First-principles data

Crystal, System, Theory, Remark, Result
baddeleyite-type HfO2, "complex of a Ta dopant on a Hf site and an In dopant on a Hf site, most stable configuration of each charge state", HSEsol, the supercell may bias an open shell's anisotropy; not checked against measurements, "min eig(P_ij), elastic dipole tensor, q = -1, E_F − E_VBM = 0 (positive for expansion) -1.2 eV; P_2 (principal elastic dipole components ordered P_1 ≤ P_2 ≤ P_3, positive = expansive), q = -1, E_F = E_VBM 3.2 eV; largest elastic dipole eigenvalue at charge -1, Fermi energy at the valence-band maximum (positive if the lattice expands) 6.0 eV"
the reaction AlH3(N(CH3)3)* → AlH2(N(CH3)3)* + H* on Al-terminated RuAl(100) precovered with 3.1 (Cp) per nm², 1.61 nm² cell, optB88-vdW//rev-vdW-DF2, the same calculation in rev-vdW-DF2 missed its lab check on clean surfaces' barriers; the clean surface's cell may differ in width, "change in transition-state energy from the clean surface, with both energies relative to the gas 1.15 eV"
clean Ni(111), "C atom (in C6H5CoO; bonded to O and Co, and to 3 Ni of the surface) of the adsorbed product of the step CoCp(CO)2 → Co(C5H5)(CO)* + CO*, surface coverage 1.20 nm⁻²", r²SCAN+rVV10, the product may have lower forms, r(C-O) 1.23 Å; r(C-Co) 1.79 Å; distance from C to the nearest surface Ni atom 1.98 Å; longest adsorbate–surface C–Ni bond 2.17 Å; z coordinate relative to the highest non-hydrogen atom of the slab without adsorbate 1.5 Å
amorphous ternary oxide containing indium and zinc in a mole ratio of 2 to 1, "In atom (bonded to 5 O and 1 H; to 5 O without the defect; 2.06 Å from the defect) at interstitial H (charge -1; as H on metal; nearest metals In at 2.0 Å, In at 2.1 Å, In at 2.8 Å, In at 3.0 Å and Zn at 3.0 Å)", HSE06 on r²SCAN geometries, "such values missed their lab check, which had only other elements; a learned potential made the glass; usually not the lowest form at this charge; includes a lasting rearrangement of the glass", ¹¹⁵In C_Q 153 MHz
"layered hexagonal AlN co-doped with 16.7 cat% In and 16.7 cat% Gd, held flat", "cell and ions relaxed to zero stress, single Al32In8Gd8N48 SQS cell", HSE06 on r²SCAN+rVV10 geometries, not checked against measurements, relative energy with respect to the wurtzite phase 282.8 meV per formula unit
N2O* → NO* + N* on Ir(111) at a MeCp precoverage of 1.9 nm⁻², supercell area of 1.61 nm², optB88-vdW//rev-vdW-DF2, "the same calculation in rev-vdW-DF2 missed its lab check on clean surfaces' barriers; the barrier may be too high, as the path starts above the reactants' lowest state; the clean surface's cell may differ in width", "change in transition-state energy from the clean surface, with both energies relative to the gas -0.04 eV"
aqueous [Ge(H2PO4)2(OH)3]⁻ ion, "trigonal bipyramidal, singlet, ligand bound by 2 phosphoryl O, protonated at phosphoryl O ×4; ligand, in any protonation state: phosphate", ωB97M-V/SMD//B3LYP-D4 with no outer waters, -, highest occupied molecular orbital (HOMO) energy -10.797 eV; energy of the lowest unoccupied molecular orbital (which may be diffuse) 0.609 eV; continuum-model energy of solvation -253.5 kJ mol⁻¹; μ about the COM 6.68 D
"amorphous multicomponent oxide with In, Ga and Zn cations in a mole ratio of 10:1:1", "In atom (bonded to 5 O; 3.86 Å from the defect) at an O vacancy (charge 0; the missing O was bonded to 4 In; nearest metals In at 1.4 Å, In at 2.1 Å, In at 2.2 Å, In at 2.5 Å and In at 3.8 Å)", r2SCAN meta-GGA, "such values missed their lab check, which had only other elements; a learned potential made the glass; it may ionize in a larger cell; the sign means little, as η is near 1", ¹¹⁵In C_Q 251 MHz; quadrupole asymmetry parameter η 0.94
4H-SiC, "Au dopant on a Si site, 4H polytype, charge -1, spin 1, on the hexagonal site of Si, about Cs symmetry, nucleus: C with 3 Si at 1.82 to 1.85 Å and 1 Au at 2.13 Å, 2.13 Å from the atom with the most spin", HSE06 hybrid DFT, the ground state is unsure, "isotropic ¹³C hyperfine coupling constant 17.4 MHz; dipolar part of the ¹³C hyperfine interaction, (A∥ − A_iso)/2 13.6 MHz; local spin population from Voronoi analysis 0.312 electrons; integrated s spin density inside the atomic PAW sphere 0.010 electrons; N_p↑ − N_p↓ in the atom's PAW sphere 0.168 electrons"
amorphous ternary oxide containing gallium and zinc in a mole ratio of 5 to 1, O atom (of those within 4 Å) whose 1s level changes most at an O vacancy holding one H (charge -1; with two electrons trapped on metals), r2SCAN meta-GGA, such values missed their lab check; a learned potential made the glass; some sites include a lasting rearrangement of the glass, "mean magnitude of the ¹⁷O quadrupolar coupling constant C_Q over 27 sites 4.88 MHz; ¹⁷O NMR quadrupolar coupling magnitude abs(C_Q), lowest of 27 sites 2.08 MHz; maximum magnitude of the ¹⁷O quadrupolar coupling constant C_Q over 27 sites 6.75 MHz; 1σ spread in the magnitude of C_Q(¹⁷O) across 27 sites 1.10 MHz; magnitude of the ¹⁷O quadrupole coupling constant C_Q (e²qQ/h), mean of 4 sites bonded to 2 Ga 6.11 MHz; site-averaged magnitude of C_Q for ¹⁷O coordinated to 2 Ga and 1 Zn (4 sites) 4.77 MHz"
2H-WSe2, "complex of a N dopant on a Se site and a N dopant on a Se site, 2H polytype, at the measured lattice, charge 0, Cs symmetry, local vibrational mode: the highest of 8, shared by the defect's N and N", RPBE, -, harmonic frequency 591 cm-1
clean rutile SnO2(110) slab, "ordered monolayer of the sulfonic acid C6H6O3S (R-SO3H → RSO3* + H*, R = phenyl, H* on a surface anion), 4.66 × 10¹⁴ molecules/cm², 2 per cell", r²SCAN+rVV10 on rev-vdW-DF2 geometries, this kind of calculation missed its lab check; sensitive to the slab's thickness; such changes were mostly too negative; not every molecule is bonded to the surface, "ΔΦ (vacuum level shift, no band bending) -2.05 eV"